Calculated properties

r2SCAN+rVV10 gives Cu(111) on LaScO3(100) (orthorhombic perovskite structure) a spacing of 1.80 Å.
r2SCAN+rVV10 predicts that a Bi(0001)/Ta-ended 211 MAX-type Ta₂AlC(0001) stack has a work of separation of 1.76 J/m², a work of adhesion (at most twice the metal's surface energy) of 0.62 J/m², a contact angle of 0 degrees and a spacing of 2.47 Å.